Simulation summary

G0W0 from r2SCAN + r2SCAN relaxation energies predicts that the point defect Alᵢ in cubic BN (remark: a lower state may be missing; the guest may have taken a host atom's site; the host's gap may be too narrow; not converged with the cell's size; not checked against measurements) has a transition level above valence band (+1/0) of 4.08 eV.